Formula	Symmetry	System	Theory	Result	lab value
Na4Sn3S8	C2/c	-	r²SCAN+rVV10	net magnetization 0.00 μ_B/atom	-
LaZnIn	P63/mmc	-	r2SCAN	net magnetization 0.00 μ_B/atom	-
ordered CdPbSb1.5P0.5	C2	(1 1 1) slab	r²SCAN+rVV10	E_surf 0.40 J/m^2	-
CdIn4Sb4S	R3m	-	HSE06	calculated E_g 0.24 eV	-
β-Cs2SO4	-	-	r2SCAN	net magnetization 0.00 μ_B/atom	-
Ta3NiB3	Cmcm	(1 3 0) slab, no spin	r2SCAN	E_surf 3.30 J/m^2	-
ordered CaTe0.25S0.75	Pm-3m	-	HSE06	calculated smallest direct band-gap energy E_g,dir 3.03 eV	-
KNaS2O7	P-1	(0 2 -1) slab	r²SCAN+rVV10	E_surf 0.32 J/m^2	-
Cu7Ag	Pmmm	-	r2SCAN	ΔE_f 0.05 eV per atom	-
Fe5Cr(PO4)6	R3	-	r²SCAN+U	highest magnetic moment on any atom 4.11 Bohr magnetons; saturation magnetization 0.05 T; energy gain of the FM state over the most stable alternative spin configuration -25 meV per magnetic atom	-
K3FeAs2O6	P-3m1	-	HSE06	ΔE_f -1.58 eV per atom	-
Mg2AsN3	Cmc2_1	(1 0 0) slab	r2SCAN	E_surf 1.49 J/m^2	-
NaCuSe2	Pnnm	-	HSE06	bulk modulus K at the HSE06 level 28.3 GPa; G_HSE06 13 GPa; E (HSE06) 33 GPa	-
epsilon-TiH2	I4/mmm	-	r2SCAN	volumetric mass density 3.89 g/cm³; E_hull (compound itself excluded from the hull) -58 meV per atom; E_coh 3.66 eV per atom; DOS at E_F 0.29 per eV per atom	density = 3.9 g/cm³ (tetragonal); TiH2 (phase not stated): cohesive energy = 3.59 eV per atom
LuBi(BO3)2	R-3	-	HSE06	calculated E_g 5.25 eV	-
TiHg	P4/mmm	-	r2SCAN	bulk modulus K 113 GPa	-